Simulation summary

HSE06 on r2SCAN geometries run on amorphous In-Ga-Zn oxide (In:Ga:Zn = 10:1:1), In atom (bonded to 6 O at 2.06 to 2.61 Å), defect-free, quenched sample 5 (remark: such values missed their lab check, which had only other elements; a learned potential made the glass) finished: quadrupole coupling constant C_Q of ¹¹⁵In = 263 MHz